## Mo<sub>2</sub>Te<sub>8</sub>VW (Pm, no. 6), (001) in-plane biaxial strain of +0.5%
DFT (PBE) results
density of states within about 0.4 eV of the Fermi level: 0.362 states/eV per atom